| compound | symmetry | theory | result |
|---|---|---|---|
| La2PtAg | P4/mmm | r2SCAN meta-GGA | density of states at the Fermi level with spin-orbit coupling 0.99 per eV per atom |
| orthorhombic Ba$_{2}$Ir$_{4}$In$_{13}$ | Cmc2$_{1}$ | r2SCAN meta-GGA | density of states at the Fermi level with spin-orbit coupling 0.29 per eV per atom |
| tetragonal BaAlBi$_{2}$ | P4/nmm | r2SCAN+rVV10 | density of states at the Fermi level with spin-orbit coupling 0.40 per eV per atom |
| orthorhombic Fe$_{3}$Pt$_{2}$ | Fdd2 | r2SCAN meta-GGA | density of states at the Fermi level with spin-orbit coupling 0.51 per eV per atom; SOC-corrected cohesive energy 4.99 eV atom⁻¹ |
| Y6CrBi2 | P-62m | r2SCAN+rVV10 | density of states at the Fermi level with spin-orbit coupling 0.51 per eV per atom |
| tetragonal Hf$_{2}$Ga$_{5}$ | P4/mbm | r2SCAN meta-GGA | density of states at the Fermi level with spin-orbit coupling 0.60 per eV per atom |
| Sr2IrAu3Ga4 | P-4m2 | r2SCAN meta-GGA | density of states at the Fermi level with spin-orbit coupling 0.45 per eV per atom |
| cubic HfPtCuGa | F-43m | r2SCAN meta-GGA | density of states at the Fermi level with spin-orbit coupling 0.29 per eV per atom |